First-principles data

| Compound | Case | Theory | Remark | Adsorption energy (negative if bound) [eV] |
|---|---|---|---|---|
| EtSH adsorbed on bare Ag(111) | coverage 0.87 per nm², intact | r2SCAN+rVV10 | this method missed its lab check | -0.72 |